Simulation summary

crystal & case & method & remark & result \\
\hline
elementary step chd* → cyclo[CH$_2$CHCHCHCHCH]* + H* on Mo(110) with coadsorbed (CH$_3$)$_3$CN at 2.9 per nm² & 1.75 nm² cell, chd: 1,3-cyclohexadiene & rev-vdW-DF2 & this method missed its lab check on clean surfaces' barriers & barrier height from the adsorbed reactant to the transition state 0.30 eV \\
dissociation of adsorbed CH$_3$CH$_2$I into adsorbed C$_2$H$_5$ and I on F-precovered Rh(111) (9.9 F atoms per nm²) & in-plane cell area 1.01 nm² & r2SCAN+rVV10//rev-vdW-DF2 & the same calculation in rev-vdW-DF2 missed its lab check on clean surfaces' barriers; the slab's lower magnetic state isn't used & barrier height from the adsorbed reactant to the transition state 0.47 eV; reverse barrier height, E$_b$,rev, from products at infinite separation on the surface 1.13 eV; transition-state destabilization relative to the clean surface, both energies referenced to the gas (positive = less stable) -0.24 eV \\
dissociation of adsorbed CH$_3$OH into adsorbed CH$_3$O and H on O-precovered Ru(0001) (11.8 O atoms per nm²) & in-plane cell area 1.02 nm² & optB88-vdW//rev-vdW-DF2 & the same calculation in rev-vdW-DF2 missed its lab check on clean surfaces' barriers & barrier height from the adsorbed reactant to the transition state 1.35 eV; reverse barrier height, E$_b$,rev, from products at infinite separation on the surface 0.85 eV; transition-state energy referenced to the vapor-phase reactant 0.54 eV; transition-state destabilization relative to the clean surface, both energies referenced to the gas (positive = less stable) 0.54 eV \\
surface reaction cyclo[CH$_2$CH$_2$CHCHCH$_2$CHCHCH](ads) → cyclo[CCH$_2$CH$_2$CHCHCHCH$_2$CH](ads) + H(ads) on Ir(100) & - & RPBE//rev-vdW-DF2 & - & barrier height from the adsorbed reactant to the transition state 0.77 eV \\
the reaction CH3CH2CH2C* → CH3CH2CHC* + H* on Al/Ru-terminated RuAl(110) & - & RPBE//rev-vdW-DF2 & - & barrier height from the adsorbed reactant to the transition state 0.59 eV \\